{"compound": "VGa2Al8(001)", "space_group": "P-1, #2", "system": "20.8 Å thick layer", "method": "PET-OMAD-S (machine-learned potential)", "surface energy γ [J m⁻²]": 0.9}
{"compound": "Ca8RhAg2(100)", "space_group": "C2/m, #12", "system": "8.7 Å thick layer", "method": "PBEsol", "surface energy γ [J m⁻²]": 0.7}
{"compound": "FeAuSb4(110)", "space_group": "P2/m, #10", "system": "9.4 Å thick layer", "method": "PBEsol", "surface energy γ [J m⁻²]": 0.7}
{"compound": "ZrNiSi", "space_group": "P4/nmm", "system": "(001) surface, 19.0 Å film", "method": "LDA", "remark": "doubtful: it includes the strain energy of another functional's geometry", "surface energy γ [J m⁻²]": 1.9}
{"compound": "K2ZnF4(001)", "space_group": "I4/mmm, #139", "system": "13.0 Å thick layer", "method": "PET-MAD-S 1.6 (machine-learned potential)", "surface energy γ [J m⁻²]": 0.3}
{"compound": "RhPt8Al2(001)", "space_group": "C2/m, #12", "system": "11.8 Å thick layer", "method": "r²SCAN+SOC", "remark": "doubtful: it includes the strain energy of another functional's geometry", "surface energy γ [J m⁻²]": 1.9}
{"compound": "Ge3C2(110)", "space_group": "Imm2, #44", "system": "8.1 Å thick layer", "method": "PBEsol", "surface energy γ [J m⁻²]": 1.8}
{"compound": "InGaAlAs3", "space_group": "P3m1", "system": "(11-20) surface, 8.2 Å film", "method": "PET-MAD-S 1.6 (machine-learned potential)", "surface energy γ [J m⁻²]": 0.6}
{"compound": "ordered Ga0.2Al0.8As0.2Sb0.8(100)", "space_group": "Imm2, #44", "system": "8.6 Å thick layer", "method": "r²SCAN+SOC", "remark": "doubtful: it includes the strain energy of another functional's geometry", "surface energy γ [J m⁻²]": 0.6}
{"compound": "ScMoB2(010)", "space_group": "Amm2, #38", "system": "8.1 Å thick layer", "method": "PBEsol", "surface energy γ [J m⁻²]": 3.4}
{"compound": "In2Se", "space_group": "Cmcm", "system": "(001) surface, 15.0 Å film", "method": "PBEsol", "surface energy γ [J m⁻²]": 0.2}
{"compound": "fluorite NpO2(311)", "system": "8.0 Å thick layer", "method": "r2SCAN", "remark": "doubtful: the cell isn't fully relaxed", "surface energy γ [J m⁻²]": 1.7}
{"compound": "RuCo2Ni", "space_group": "R3m", "system": "(11-20) surface, 7.6 Å film", "method": "PBEsol", "surface energy γ [J m⁻²]": 2.8}
{"compound": "RbCl2F(110)", "space_group": "P4/mmm, #123", "system": "14.0 Å thick layer", "method": "WC", "surface energy γ [J m⁻²]": 0.1}
{"compound": "Ca5Au4Ge(110)", "space_group": "P4/mmm, #123", "system": "10.0 Å thick layer", "method": "HISS", "remark": "doubtful: it includes the strain energy of another functional's geometry", "surface energy γ [J m⁻²]": 0.6}
{"compound": "HfFeGe", "space_group": "P4/nmm", "system": "(001) surface, 12.4 Å film", "method": "N12", "remark": "doubtful: it includes the strain energy of another functional's geometry", "surface energy γ [J m⁻²]": 1.3}
{"compound": "Fe5Co(11-20)", "space_group": "P-3m1, #164", "system": "7.9 Å thick layer", "method": "MACE-MPA-0 (machine-learned potential)", "surface energy γ [J m⁻²]": 2.5}
{"compound": "Ta2Nb2CN(11-20)", "space_group": "P3m1, #156", "system": "6.2 Å thick layer", "method": "HSE06", "remark": "doubtful: it includes the strain energy of another functional's geometry", "surface energy γ [J m⁻²]": 3.3}
{"compound": "SrIn2SnO6(11-20)", "space_group": "R-3, #148", "system": "5.5 Å thick layer", "method": "r2SCAN", "surface energy γ [J m⁻²]": 1.0}
{"compound": "Ga3B2NP4(11-20)", "space_group": "R3m, #160", "system": "6.9 Å thick layer", "method": "optPBE-vdW", "remark": "doubtful: it includes the strain energy of another functional's geometry", "surface energy γ [J m⁻²]": 0.7}
{"compound": "Zr2Pd2Au(001)", "space_group": "Cmcm, #63", "system": "4.9 Å thick layer", "method": "r²SCAN+D3(BJ)-ATM+SOC", "remark": "doubtful: it includes the strain energy of another functional's geometry", "surface energy γ [J m⁻²]": 1.7}
{"compound": "LaNi2Ga(10-10)", "space_group": "P63/mmc, #194", "system": "3.6 Å thick layer", "method": "HSEsol", "remark": "doubtful: it includes the strain energy of another functional's geometry", "surface energy γ [J m⁻²]": 1.6}
{"compound": "YCu4(001)", "space_group": "I4/mmm, #139", "system": "8.9 Å thick layer", "method": "LDA", "remark": "doubtful: it includes the strain energy of another functional's geometry", "surface energy γ [J m⁻²]": 1.4}
{"compound": "Mg3NiIn3Ge2(10-10)", "space_group": "P-62m, #189", "system": "6.3 Å thick layer", "method": "r²SCAN+rVV10", "surface energy γ [J m⁻²]": 0.9}
{"compound": "YAg8", "space_group": "I4/mmm", "system": "(110) surface, 18.6 Å film", "method": "r²SCAN+D3(BJ)", "remark": "doubtful: it includes the strain energy of another functional's geometry", "surface energy γ [J m⁻²]": 1.3}
{"compound": "Pd2Au5Ag2", "space_group": "C2/m", "system": "(100) surface, 8.5 Å film", "method": "SCAN+rVV10", "remark": "doubtful: it includes the strain energy of another functional's geometry", "surface energy γ [J m⁻²]": 1.6}
{"compound": "RbK2SnSb3(010)", "space_group": "Cm, #8", "system": "8.6 Å thick layer", "method": "PBEsol", "surface energy γ [J m⁻²]": 0.4}
{"compound": "CdSn3Se4(10-10)", "space_group": "R-3m, #166", "system": "6.0 Å thick layer", "method": "PET-OMat-S (machine-learned potential)", "surface energy γ [J m⁻²]": 0.2}
{"compound": "Sr2HgAsSb", "space_group": "Cmc21", "system": "(110) surface, 8.8 Å film", "method": "PBEsol", "surface energy γ [J m⁻²]": 0.8}
{"compound": "Sc5SiSe4(100)", "space_group": "I4/m, #87", "system": "17.1 Å thick layer", "method": "PET-OMAD-S (machine-learned potential)", "surface energy γ [J m⁻²]": 1.0}
{"compound": "C40 TiSi2(0001)", "space_group": "P6222, #180", "system": "10.9 Å thick layer", "method": "PBEsol", "surface energy γ [J m⁻²]": 2.0}
{"compound": "Ti5Pd3(110)", "space_group": "P4/mmm, #123", "system": "4.1 Å thick layer", "method": "SevenNet-0 (machine-learned potential)", "surface energy γ [J m⁻²]": 1.5}